Simulation summary

crystal  symmetry  system  theory  remark  result
SrSn₂Te₃ (010) surface  #12  film thickness 6.8 Å  r2SCAN+SOC  -  calculated band gap 0.0 eV
Nb6FeSn2  P31m  -  mBEEF  -  N(E) within ~0.4 eV of E_F 0.735 states/eV per atom
MoRu₃Si₂  #123  -  LDA  doubtful: it includes the strain energy of another functional's geometry  heat of formation -0.5 eV per atom
RbCrI₃ (100) surface  #12  film thickness 13.6 Å  PBEsol+DMFT  -  maximum long-time d-shell magnetic moment in the paramagnetic phase 4.042 μB; instantaneous d-shell moment (maximum over sites) 4.102 μB
α-cristobalite SiO₂  #92  silicon-site niobium, with 12.5% niobium  r²SCAN  -  total magnetic moment per cell 1 μB; maximum local spin moment 0.426 μB
Mg₃Y₄Ir  #123  neutral yttrium-on-iridium antisite defect, 32-atom host supercell, chemical potentials taken from the elemental phases  r2SCAN+SOC  doubtful: it includes the strain energy of another functional's geometry  E_f 2.8 eV
BiSbSe₃  #8  -  N12  -  calculated band gap 0.4 eV
HfTiV2O8  Pm  -  LDA  doubtful: it includes the strain energy of another functional's geometry  heat of formation -3.1 eV per atom
Ru₂RhNi₂Al₅ (110) surface  #99  film thickness 8.4 Å  vdW-DF-C09  -  E_vac − E_F 4.8 eV
Cd₂Zn₄S₃Te₃  #156  cadmium-site mercury (next to 3 S and 1 Te), 1 out of 8  r²SCAN  -  energy of substitution 1.1 eV
W₅Ag₃ (100) surface  #71  film thickness 6.7 Å  GGA-PBEsol  doubtful: the cells may differ in a second way, such as a distortion that only some of them made, so their differences needn't come from the stated change  N(E) within ~0.2 eV of E_F 0.765 states/eV per atom
Rb₂TeBrCl₃I₂  #8  -  GGA-PBEsol  -  polycrystalline P-wave velocity 2.051 km/s; shear sound speed (polycrystalline) 1.097 km/s; Debye temperature derived from elastic moduli 111.3 K
ScSCl  #59  two-dimensional (2D) nanosheet, N = 2 layers  r2SCAN+D3(BJ)  doubtful  electron band mass 1.28 mₑ
MoCr  -  thin film exposing the (010) face, approximately 11 Å thick, {110} in cubic notation  SOGGA  -  E_vac − E_F 4.6 eV
ZrPd₆Au₂  #12  neutral zirconium vacancy, 36 atoms per supercell  BEEF-vdW  -  N(E) within ~0.4 eV of E_F 0.728 states/eV per atom
Rh₃Ni₂Pt₂  #63  -  r²SCAN  doubtful  heat of formation 0.0 eV per atom
MgAgPdAl2  P-1  -  GGA-PBEsol  -  heat of formation -0.4 eV per atom
In₃Al₃P₄As₂  #156  neutral phosphorus vacancy (site 2 of 4), 36 atoms per supercell  r²SCAN  -  avg. 1NN radial relaxation around the defect (+ outward, − inward) -0.068 angstrom; maximum atomic displacement in the host lattice 0.778 angstrom
MgGaAs (001) surface  #5  film thickness 7.5 Å  WC  -  N(E) within ~0.2 eV of E_F 0.054 states/eV per atom
Ti₃Pd₃Ge₂Si  #189  -  GGA-PBEsol  -  N(E) within ~0.2 eV of E_F 0.513 states/eV per atom; Hill shear modulus 77.18 GPa; Hill-averaged Young's modulus 201.6 GPa; stiffness matrix element C11 277.8 GPa; stiffness matrix element C12 117.7 GPa; stiffness matrix element C13 138.9 GPa
BaCuGe3  -  (100) film, about 9 Å thick (on the ordered crystal's own axes), with Pt for the outermost Cu  r²SCAN  -  E_vac − E_F 3.8 eV
orthorhombic RuB₂ (100) surface  -  film thickness 5.7 Å  GGA-PBEsol  -  γ_surf 2.9 J/m²
Y₆Zn₃Si₂Ge  #12  -  LDA  -  N(E) within ~0.4 eV of E_F 0.569 states/eV per atom
SrS3  Aea2  (010) surface, 12.1 Å film  r²SCAN  -  VBM depth below vacuum 5.1 eV
Co₃Cu₅  #166  -  r²SCAN  -  unit cell dimension a 2.486 angstrom; c-axis lattice parameter 50.56 angstrom; theoretical density 9.104 g/cm^3; avg. NN distance r_NN 2.486 angstrom; min. internuclear distance 2.486 angstrom
MgCr₆P₄  #187  -  GGA-PBEsol  -  N(E) within ~0.4 eV of E_F 1.004 states/eV per atom; spin polarisation near the Fermi level -3.09 %; maximum local spin moment 0.514 μB
D03-ordered Fe₃Al  -  iron-site copper (next to 8 Fe), 1 out of 24  PBEsol+DMFT  -  maximum long-time d-shell magnetic moment in the paramagnetic phase 2.314 μB; instantaneous d-shell moment (maximum over sites) 2.611 μB
GaAlAsSb (010) surface  #26  film thickness 7.2 Å  HSE  -  avg. NN distance r_NN 2.517 angstrom; distance between the top and bottom atomic planes of the slab 5.380 angstrom; min. internuclear distance 2.485 angstrom
In₄AlP₅ (100) surface  #119  film thickness 6.1 Å  HSE  -  avg. NN distance r_NN 2.479 angstrom; distance between the top and bottom atomic planes of the slab 4.595 angstrom; min. internuclear distance 2.355 angstrom
wurtzite AlN  P63mc  Mn substituting for Al, 1 in 36  HSE  -  unit cell dimension a 3.114 angstrom; c-axis lattice parameter 4.960 angstrom; mean distance between the dopant and its 4 nearest neighbours 1.962 angstrom; ΔV_atom/V_atom 0.377 %
HfTi5Ga6  Immm  (001) surface, 6.0 Å film  HSE  -  N(E) within ~0.2 eV of E_F 0.729 states/eV per atom
Y₂ScGaN  #123  neutral gallium-on-scandium antisite defect, 30-atom host supercell, chemical potentials taken from the elemental phases  r2SCAN+D3(BJ)  -  E_f 1.7 eV